First-principles data

Formula & Symmetry & Case & Functional & Remark & Formation energy [eV] \\
\hline
ordered Ge$_{0.125}$Si$_{0.875}$ & P1, triclinic & Ge$_{\mathrm{i}}$ (q = 0) defect, in the silicon-rich limit, using a cell of 32 atoms & DFT (PBEsol) & doubtful & 3.22 \\
Sc$_{5}$Ge$_{3}$ & Fmmm, orthorhombic & V$_{\mathrm{Sc}}$ (q = 0) defect (11-fold site), in the germanium-rich limit, using a cell of 32 atoms & HSE06 hybrid DFT & doubtful: it includes the strain energy of another functional's geometry & 0.78 \\
sodium indium bismuth iodide Na2InBiI6 & R3 & neutral indium-on-sodium antisite defect (site 1 of 2), 40 atoms per supercell, pure elements as reference & DFT (PBEsol) & - & 1.88 \\
MgZn$_{2}$Te$_{3}$ & Cmc2$_{1}$, orthorhombic & V$_{\mathrm{Te}}$ (q = 0) defect (site 3 of 3), 24-atom supercell, elemental reference states & HSE06 hybrid DFT & - & 3.54 \\
TiMo3S6Te2 & P1 & neutral S vacancy (site 5 of 6), 24-atom cell, from the pure elements & r2SCAN meta-GGA & doubtful: it includes the strain energy of another functional's geometry & 3.39 \\
Ca$_{2}$PtPd$_{3}$Al$_{4}$ & P$\bar{4}$m2, tetragonal & C$_{\mathrm{i}}$ (q = 0) defect, 30-atom supercell, elemental reference states & optPBE-vdW & doubtful: it includes the strain energy of another functional's geometry & 2.03 \\
MgRh$_{4}$ZnGa$_{2}$ & P4/mmm, tetragonal & V$_{\mathrm{Ga}}$ (q = 0) defect (site 2 of 2), 32-atom supercell, elemental reference states & r2SCAN meta-GGA & - & 4.37 \\
Zn$_{4}$HfSnO$_{8}$ & P2/m, monoclinic & H$_{\mathrm{i}}$ (q = 0) defect, 28-atom supercell, elemental reference states & DFT (PBEsol) & - & 0.21 \\